Relaxed structures from a DFT study of an O vacancy near the interface of Al2O3 on In-terminated InP(001)

They can include metastable forms and reference structures, such as a clean host or a free molecule. Learned potentials proposed many of the starting structures, and made any amorphous part.

A periodic cell (Al116H4In112O195P96), relaxed in HSE06:
523
Lattice="11.8136 11.8136 0 -11.8136 11.8136 0 0.3338 0.4991 31.6408" pbc="T T T"
In 0.496 11.956 0.045
In -5.367 17.502 0.017
In -2.845 3.052 0.127
O -3.973 10.78 0.056
O 7.862 10.804 0.106
In -11.288 11.924 0.078
In 2.762 3.3 0.234
In -0.355 6.348 0.204
In -2.824 14.871 0.178
In 2.736 15.145 0.231
In -0.307 18.106 0.161
In -5.747 11.839 0.395
In 6.073 11.836 0.435
In -2.915 9.228 0.905
In 8.921 9.206 0.886
In -8.864 9.079 0.975
In 2.919 9.103 0.976
P 4.522 4.736 1.567
P 4.515 16.571 1.553
P -1.536 4.642 1.688
P -4.401 13.565 1.7
P 7.417 13.582 1.699
P -1.519 16.466 1.709
P 1.544 1.702 1.825
P -4.506 7.474 1.771
P 7.32 7.47 1.774
P 1.534 13.523 1.809
P 1.366 19.23 1.841
P 1.357 7.43 1.854
P -1.188 10.771 1.852
P 10.633 10.756 1.855
P -7.259 10.635 2.029
P 4.541 10.631 2.04
In -5.911 15.068 3.148
In 5.899 15.086 3.134
In 0.007 3.195 3.176
In 3.063 6.072 3.216
In -2.85 12.113 3.212
In 8.969 12.112 3.199
In 0.011 15.007 3.188
In 3.062 17.891 3.219
In -2.971 6.086 3.251
In 0.035 9.121 3.32
In -2.962 17.903 3.264
In 0.047 20.919 3.312
In -5.839 8.991 3.361
In 5.975 8.983 3.358
In -8.835 12.134 3.38
In 2.969 12.148 3.376
P -1.447 1.774 4.742
P -4.436 4.637 4.738
P 1.539 4.624 4.681
P -1.459 7.583 4.713
P -4.318 10.567 4.691
P 7.495 10.568 4.68
P -7.28 13.587 4.747
P -1.447 13.587 4.75
P 4.533 13.596 4.736
P -4.432 16.448 4.741
P 1.544 16.438 4.687
P -1.451 19.397 4.721
P -7.391 7.588 4.782
P 4.421 7.584 4.779
P -10.264 10.558 4.791
P 1.547 10.569 4.791
In 0.029 0.254 6.188
In -2.931 3.202 6.223
In 3 3.193 6.212
In -5.871 6.128 6.226
In 0.069 6.128 6.162
In 5.943 6.125 6.225
In -2.891 9.088 6.203
In 8.922 9.092 6.199
In -5.818 12.04 6.175
In 5.995 12.043 6.163
In 0.028 12.069 6.197
In -2.93 15.016 6.23
In 3.004 15.007 6.215
In 0.073 17.939 6.168
In -8.812 9.099 6.269
In 3.001 9.101 6.263
P 1.522 1.711 7.679
P -1.421 4.677 7.669
P 4.465 4.661 7.702
P -4.387 7.626 7.679
P 1.51 7.606 7.69
P 7.427 7.627 7.675
P -7.307 10.589 7.688
P -1.429 10.573 7.68
P 4.507 10.591 7.68
P 10.385 10.576 7.676
P -4.38 13.513 7.701
P 1.525 13.526 7.682
P 7.432 13.513 7.694
P -1.42 16.49 7.675
P 4.468 16.476 7.704
P 1.511 19.418 7.696
In -2.892 6.158 9.144
In -2.893 17.973 9.144
In 0.044 3.191 9.151
In 2.996 6.142 9.163
In -5.854 9.099 9.168
In 0.037 9.095 9.156
In 5.959 9.1 9.162
In -2.896 12.041 9.169
In 8.916 12.043 9.164
In -8.81 12.054 9.154
In 3.006 12.052 9.154
In -5.86 15.002 9.163
In 0.046 15.004 9.155
In 5.956 15.001 9.161
In 2.998 17.953 9.167
In 0.035 20.91 9.154
P -1.417 1.707 10.64
P -4.37 4.682 10.62
P 1.502 4.686 10.635
P -1.422 7.615 10.648
P 4.489 7.603 10.635
P -4.374 10.566 10.646
P 1.507 10.582 10.626
P 7.439 10.567 10.642
P -7.344 13.536 10.637
P -1.415 13.519 10.643
P 4.472 13.536 10.636
P -4.372 16.497 10.621
P 1.505 16.499 10.639
P -1.423 19.43 10.647
P 4.491 19.414 10.639
P 1.504 22.397 10.625
In -2.884 3.217 12.087
In 2.982 3.211 12.088
In -5.828 6.146 12.133
In 0.045 6.147 12.148
In 5.983 6.148 12.131
In -2.907 9.079 12.116
In 2.966 9.067 12.06
In 8.904 9.081 12.114
In 0.045 12.043 12.148
In 11.855 12.045 12.145
In -5.836 12.079 12.096
In 5.979 12.079 12.095
In -2.884 15.029 12.086
In 2.985 15.023 12.089
In 0.044 17.961 12.147
In 2.964 20.88 12.057
P -7.357 10.55 13.469
P 4.46 10.55 13.472
P 1.495 1.78 13.586
P -1.42 4.652 13.626
P 4.479 4.657 13.574
P -4.324 7.587 13.639
P 1.515 7.643 13.623
P 7.487 7.588 13.636
P -1.465 10.556 13.611
P 10.345 10.558 13.608
P -4.358 13.581 13.56
P 1.5 13.591 13.588
P 7.455 13.583 13.56
P -1.421 16.464 13.623
P 4.482 16.468 13.577
P 1.516 19.457 13.622
In -8.787 12.063 14.909
In 3.032 12.064 14.914
In 2.998 6.116 15.042
In -5.838 9.169 14.955
In 5.979 9.171 14.959
In 3 17.93 15.04
In -0.046 9.042 15.114
In -2.91 12.104 15.055
In 8.903 12.107 15.054
In -5.876 14.993 15.062
In 5.942 14.994 15.067
In -0.048 20.857 15.109
In 0.022 3.201 15.164
In -2.859 6.084 15.168
In 0.026 15.015 15.16
In -2.864 17.894 15.162
P 4.602 7.585 16.434
P 1.407 10.749 16.379
P -7.177 13.288 16.446
P 4.601 19.401 16.436
P 1.4 22.565 16.375
P -4.553 10.768 16.458
P 7.264 10.773 16.461
P 4.641 13.29 16.455
P 1.559 4.697 16.592
P -1.423 13.473 16.634
P 10.386 13.472 16.637
P -4.393 16.396 16.628
P 7.422 16.4 16.633
P 1.56 16.513 16.588
P -1.321 7.46 16.732
P -1.327 19.273 16.722
In 2.959 9.113 17.443
In 2.95 20.925 17.438
In -3.02 9.113 17.529
In 8.796 9.115 17.528
In -8.778 14.741 17.661
In 3.041 14.751 17.661
In -5.506 6.437 17.968
In 6.306 6.43 17.965
In 0.296 0.452 18.166
In 0.303 12.272 18.162
In -3.001 14.791 18.152
In 8.812 14.793 18.157
O 1.491 7.945 18.369
O 1.47 19.766 18.355
In 0.477 6.16 18.466
In -5.784 12.154 18.457
In 6.037 12.155 18.467
In 0.46 17.981 18.452
O -4.524 8.102 18.613
O 7.28 8.105 18.591
O 1.482 2.034 18.777
O 1.495 13.847 18.779
O -4.067 13.213 19.142
O 7.739 13.226 19.16
O -7.403 15.115 19.163
O 4.413 15.128 19.169
H -2.239 4.032 19.294
O -9.133 10.123 19.3
O 2.694 10.125 19.31
O -3.202 10.233 19.34
O 8.608 10.224 19.346
H -2.241 15.846 19.288
O 3.338 5.966 19.685
O 3.331 17.793 19.68
Al 1.297 20.811 19.744
Al 1.317 8.996 19.752
O -6.187 10.246 19.814
O 5.63 10.249 19.816
O -7.51 12.477 19.75
O 4.317 12.488 19.775
O 0.661 4.587 19.914
Al -4.686 9.292 19.925
Al 7.125 9.281 19.917
O 0.65 16.403 19.894
Al 4.559 4.801 20.012
O -0.381 9.346 20.012
Al 4.551 16.632 20.013
O -5.785 17.625 19.961
O 6.03 17.631 19.965
O -0.402 21.164 20.008
O -0.315 11.792 20.072
O 11.486 11.797 20.077
Al 1.087 2.91 20.244
Al 1.093 14.733 20.239
Al -1.729 10.641 20.315
Al 10.071 10.649 20.325
Al -7.853 10.83 20.323
Al 3.971 10.835 20.332
O -0.128 6.925 20.621
O -0.144 18.745 20.607
Al -7.465 14.023 20.751
Al 4.352 14.049 20.756
O -0.438 2.463 21.018
Al -3.893 13.224 20.954
Al 7.921 13.245 20.973
O -0.433 14.274 21.006
O 2.238 8.311 21.111
O -5.599 13.976 21.132
O 2.216 20.125 21.098
O 2.562 2.913 21.227
Al 3.041 6.782 21.157
O 6.218 14.016 21.156
O 2.564 14.747 21.23
Al 3.022 18.601 21.158
O -2.318 12.252 21.33
O 9.481 12.261 21.336
Al 0.392 5.481 21.403
O -4.71 8.224 21.404
O 7.117 8.211 21.378
Al 0.378 17.298 21.38
Al -5.679 6.703 21.534
Al 6.16 6.689 21.536
Al -0.873 8.318 21.493
Al -0.884 20.142 21.494
O -2.287 9.495 21.558
O -7.101 15.805 21.597
O 4.707 15.838 21.606
O -2.29 21.34 21.593
O -3.321 14.853 21.704
O 8.494 14.881 21.724
Al -0.471 12.602 21.782
Al 11.331 12.602 21.793
O -8.672 10.628 21.977
O 3.145 10.64 21.997
O 2.06 5.625 22.141
O 4.5 6.884 22.143
O -4.54 11.942 22.132
Al -1.596 15.053 22.132
O 2.035 17.44 22.126
O 4.481 18.71 22.131
Al -1.59 3.249 22.151
O 7.261 11.973 22.155
Al -5.162 15.452 22.152
Al 6.667 15.509 22.163
O -7.576 12.95 22.337
O 4.24 12.988 22.349
O -0.941 4.882 22.413
O -0.946 16.687 22.397
O -10.614 12.697 22.544
O 1.206 12.715 22.541
Al 3.026 4.053 22.591
Al 2.119 9.241 22.634
Al 3.022 15.902 22.595
O -4.941 17.226 22.555
O 6.864 17.29 22.59
O -1.996 19.187 22.627
Al 2.116 21.055 22.622
O -1.971 7.389 22.667
Al -3.385 8.563 22.654
Al 8.428 8.554 22.674
O 0.302 9.03 22.684
O 0.297 20.849 22.681
Al -5.903 12.841 22.823
Al 5.912 12.897 22.825
Al -2.895 11.544 23.002
Al 8.909 11.516 23.012
Al -9.001 12.107 22.997
Al 2.82 12.139 22.982
O -0.996 11.448 23.19
O 10.802 11.447 23.191
O -0.885 14.099 23.447
O -0.882 2.29 23.462
O -5.363 14.438 23.591
O 6.442 14.499 23.607
Al -1.624 17.824 23.646
Al -1.618 6.006 23.681
O 1.582 3.688 23.764
O 2.857 8.09 23.789
O -3.265 9.991 23.824
O 8.493 9.972 23.847
O 1.584 15.521 23.771
O 2.845 19.911 23.779
O 4.102 4.735 23.874
O 4.12 16.583 23.89
Al 0.989 2.007 23.957
Al 3.785 6.546 23.974
O 7.562 7.695 24.022
Al -0.102 10.192 23.974
Al 0.979 13.841 23.952
Al 3.821 18.407 24.021
Al -0.087 22.023 23.97
O -4.12 7.764 24.126
O -3.048 12.917 24.171
O 8.777 12.918 24.167
Al -4.633 17.816 24.248
O 1.741 22.136 24.221
Al -4.703 6.104 24.305
O 1.715 10.294 24.255
O -2.958 5.199 24.457
O -9.077 13.024 24.539
O 2.74 12.999 24.548
O -2.938 17 24.452
O -0.101 6.3 24.6
O -5.73 12.172 24.572
O 6.096 12.242 24.597
O -0.154 18.164 24.588
Al -4.574 13.482 24.838
Al 7.278 13.537 24.812
Al 1.136 16.923 24.849
O 5.355 18.817 24.792
Al 1.171 5.05 24.876
O 5.272 6.826 24.875
Al -1.587 13.456 25.106
Al 10.232 13.463 25.122
Al -3.149 8.889 25.224
Al 2.354 20.776 25.245
Al 2.377 8.957 25.251
Al 8.139 8.951 25.288
O 0.201 1.415 25.419
O 2.584 5.934 25.401
O -0.968 9.514 25.383
O 0.2 13.239 25.413
Al 5.002 16.248 25.367
Al -6.831 16.376 25.398
O -5.088 16.563 25.416
O 6.709 16.6 25.432
O 2.561 17.781 25.37
O -0.869 21.379 25.407
O 6.326 9.561 25.599
O -2.232 7.442 25.766
O -2.415 19.398 25.76
Al -3.36 4.141 25.894
Al -0.39 7.651 25.901
Al -6.349 8.431 25.949
Al -3.367 15.927 25.9
Al -0.498 19.575 25.871
O -1.645 3.334 25.997
Al -5.842 11.085 26.031
O -1.666 15.127 25.974
Al 5.384 8.151 26.066
Al 6.048 11.239 26.071
Al -8.17 13.215 26.059
Al 3.639 13.161 26.068
O 4.574 14.711 26.134
O -7.265 14.79 26.134
O 7.78 14.321 26.242
O -4.054 14.295 26.254
O 1.218 8.314 26.384
O 3.702 8.739 26.366
O 0.993 16.1 26.43
O 1.19 20.128 26.371
O 3.677 20.541 26.354
O 1.033 4.251 26.466
O -2.122 12.27 26.492
O 9.685 12.289 26.509
O -7.288 11.849 26.747
O -3.244 9.664 26.825
O 4.534 11.792 26.763
O 8.56 9.727 26.892
Al -1.578 10.541 26.925
Al 10.236 10.522 26.883
O 4.461 17.11 26.939
Al 0.716 0.974 27.003
O 4.479 5.323 27.031
Al 0.703 12.786 26.998
Al 2.583 16.906 27.108
Al 2.603 5.073 27.16
O -5.286 7.542 27.186
O 0.215 11.158 27.216
Al -0.442 15.408 27.228
O -0.756 18.341 27.194
Al -2.52 18.444 27.237
O 0.214 22.987 27.242
Al -0.419 3.591 27.258
O -0.661 6.457 27.253
Al -2.417 6.567 27.282
O 6.547 7.446 27.255
O 2.347 13.228 27.313
O -9.464 13.262 27.309
O -4.918 12.041 27.366
O 6.898 12.098 27.415
O -3.197 16.845 27.444
O -3.198 5.03 27.451
Al -3.45 13.073 27.581
Al 8.385 13.116 27.611
Al 2.582 19.891 27.726
Al 2.596 8.083 27.761
Al -7.025 15.45 27.899
Al 4.769 15.467 27.886
O -0.317 13.812 28.037
O -0.31 1.988 28.055
O 1.937 6.423 28.13
O 1.903 18.235 28.088
Al -4.198 8.813 28.195
Al 5.52 18.178 28.16
Al 5.547 6.316 28.278
Al 7.661 8.857 28.255
O 3.031 15.608 28.335
O 3.055 3.791 28.391
O -1.019 9.435 28.417
O -1.016 21.232 28.411
O 4.155 7.554 28.541
Al -6.457 12.163 28.485
Al 5.361 12.192 28.543
Al 0.254 17.946 28.545
O 4.129 19.344 28.538
Al 0.311 6.101 28.641
O -2.962 7.456 28.627
O -5.727 9.699 28.641
O -6.95 13.883 28.626
O 4.853 13.906 28.639
O -5.663 16.423 28.644
O 6.109 16.478 28.602
O 6.107 9.671 28.657
O -2.984 19.281 28.662
O 1.984 9.536 28.839
Al 0.391 10.381 28.771
O -3.235 14.462 28.756
O 8.47 14.494 28.778
O -0.161 16.243 28.808
O 1.986 21.331 28.842
Al 0.397 22.167 28.763
O -0.131 4.405 28.852
Al -8.765 13.721 28.939
Al 3.032 13.746 28.933
Al -3.938 16.038 28.914
Al 7.818 16.076 28.911
O -2.637 12.087 29.012
O 9.19 12.144 29.059
O -8.147 11.938 29.322
O 3.67 11.959 29.34
Al 10.663 13.012 29.431
Al -1.226 13.064 29.4
Al -6.654 8.548 29.546
Al 5.173 8.548 29.581
Al -1.833 8.41 29.662
O -3.359 9.517 29.692
Al -1.802 20.206 29.67
O -0.334 7.12 29.837
O 8.49 9.546 29.755
O -0.338 18.92 29.806
O -5.677 7.106 29.881
Al -3.838 11.165 29.936
O -0.057 11.737 29.874
O -0.027 23.501 29.907
O 6.09 7.069 29.954
Al -8.799 10.494 29.952
Al 3.013 10.509 29.955
Al 8.017 11.202 29.986
O -5.397 12.05 29.99
O 6.424 12.036 30.026
O 1.711 13.973 30.136
O 1.726 2.12 30.151
Al 0.566 3.462 30.204
Al 0.54 15.309 30.168
O -3.74 4.831 30.62
O -3.71 16.615 30.629
O -0.925 2.472 30.733
O -7.655 9.358 30.698
O 4.151 9.374 30.705
O -0.937 14.309 30.721
H 4.241 14.883 30.835
H -7.534 14.806 30.883
O 1.289 4.709 31.21
O 1.252 16.55 31.199
O -1.484 8.453 31.417
O -9.695 10.825 31.422
O 2.088 10.84 31.405
O -1.449 20.235 31.426
In -5.063 6.23 31.615
